When an ultrathin sheet of TiSnS2Se2 (Pm, no. 6) (2L) is calculated with PBE+D3(BJ), the energy of cleavage is 0.38 J m⁻².
When Ba3Ge2 (1 0 0) (P4_32_12, no. 96) (9.4 Å thick film) is calculated with PBEsol, the average distance from each atom to its closest neighbor is 2.990 Å, the vertical distance between the film's topmost and bottommost nuclei is 10.01 Å and the smallest interatomic separation is 2.524 Å.
When a neutral C vacancy (next to 3 C and 1 Ge) in GeC7 (P-43m, no. 215) (64-atom supercell) is calculated with r2SCAN, the average outward displacement of the defect's nearest neighbors is -0.076 Å and the maximum displacement of a host atom from its unrelaxed position is 0.763 Å.
We ran revPBE on an ultrathin sheet of 2H-tungsten ditelluride (1-layer) and found that its direction-averaged hole mass m_h (harmonic mean) is 0.414 m₀.
We ran r2SCAN on a neutral Sb-on-Al antisite (site 1 of 3) in Al3SbP2 (Cc) (36-atom cell, from the pure elements) and found that its formation energy is 2.82 eV.
We ran PBE+D3(BJ) on an ultrathin sheet of ScSbSeTe2 (R3m, no. 160) (2L) and found that its energy of cleavage is 0.75 J m⁻².
When the (0 0 1) face of stranskiite (CuZn2As2O8) (18.8 Å thick film) is calculated with r2SCAN, the average distance from each atom to its closest neighbor is 1.746 Å, the vertical distance between the film's topmost and bottommost nuclei is 17.29 Å and the smallest interatomic separation is 1.665 Å.
When Hf3ZrO8 (I-42m) is calculated with r2SCAN, the lattice parameter along the a axis is 5.067 Å and the c-axis lattice parameter is 10.42 Å.
We ran rev-vdW-DF2 on an ultrathin sheet of PbSnO2 (P4mm, no. 99) (3L) (remark: doubtful) and found that its EA is 5.56 eV.
When ordered GaAs0.5P0.5 (0 1 0) (Cm, no. 8) (11.7 Å thick film) is calculated with PBE+D3(BJ) (remark: doubtful: it includes the strain energy of another functional's geometry), the surface energy γ is 0.83 J m⁻².
We ran HSE06 on KO3Br (11-20) (R3m, no. 160) (12.1 Å thick film) and found that its EA is 1.70 eV.
We ran PBE on an ultrathin sheet of ReSTe (R3m, no. 160) (2L) and found that its density of states within about 0.2 eV of the Fermi energy is 0.839 states/eV per atom.